Computed values

Calculations on Ga<sub>3</sub>Pt<sub>2</sub>Rh<sub>10</sub>La<sub>6</sub>As<sub>9</sub> [C2, monoclinic] (intermediate defect pair) with optB88-vdW yield a density of states within about 0.4 eV of the Fermi energy of 0.576 states/eV per atom.
With r2SCAN, we obtain for a neutral missing Co atom (v<sub>Co</sub>) in Sn<sub>7</sub>Co<sub>3</sub> [Im-3m, cubic] (40-site supercell) a density of states within about 0.4 eV of the Fermi energy of 0.467 states/eV per atom.
With HSE06, we obtain for a neutral missing C atom (v<sub>C</sub>) in Ti<sub>3</sub>CN<sub>2</sub> [P4/nmm, tetragonal] (48-site supercell) a density of states within about 0.4 eV of the Fermi energy of 0.281 states/eV per atom.
With r2SCAN, we obtain for a neutral C vacancy in ZrTiCSe [P63mc] (32-atom cell) a density of states within about 0.4 eV of the Fermi energy of 0.420 states/eV per atom.
Calculations on BaLaTe2 [R-3m] with r2SCAN+SOC (remark: doubtful) yield a density of states within about 0.4 eV of the Fermi energy of 0.497 states/eV per atom.
Calculations on a Hf-for-Ca substitution (Hf<sub>Ca</sub>) in AlPtCa [P4/nmm, tetragonal] (1 of 8 replaced) with r2SCAN yield a density of states within about 0.4 eV of the Fermi energy of 0.521 states/eV per atom.
Calculations on a Hf-for-Zr substitution (Hf<sub>Zr</sub>) in Mo<sub>3</sub>Zr<sub>3</sub>N<sub>4</sub> [R32, rhombohedral] (1 of 12 replaced) with r2SCAN yield a density of states within about 0.4 eV of the Fermi energy of 0.474 states/eV per atom.
Calculations on HfPd4Te5Se5 [P3m1] with rMGGAC yield a density of states within about 0.4 eV of the Fermi energy of 0.370 states/eV per atom.